DFT results

According to HSE, a vacancy on the Ga sublattice paired with a H interstitial defect (V(Ga)–H(i)) in ZB GaAs (charge 0, spin 1, about Cs symmetry, nucleus: As with 4 Ga at 2.45 to 2.47 Å, 4.04 Å from the atom with the most spin, mean of 2 alike) (remark: the ground state is unsure; the isotropic part lacks core polarization; in a test radical the isotropic part was over 25% off the all-electron value) has an isotropic part of the ⁷⁵As hyperfine interaction of 6.79 MHz and an axial component T of the As-75 hyperfine tensor (A∥ = a_iso + 2T) of 8.22 MHz.

At the r2SCAN on HSE06 geometries level, Al substituting for Si paired with As substituting for Si (Al(Si)–As(Si)) in α-quartz SiO2 in P3221 (charge +1, spin 1/2, about C1 symmetry, nucleus: As with 4 O at 1.65 to 1.68 Å, part of the defect, 4.05 Å from the atom with the most spin) (remark: HSE06, which gave the structure, may spread the hole too far; the isotropic part lacks core polarization; in a test radical the isotropic part was over 25% off the all-electron value) shows an isotropic part of the ⁷⁵As hyperfine interaction of -1.68 MHz and an axial component T of the As-75 hyperfine tensor (A∥ = a_iso + 2T) of 0.12 MHz.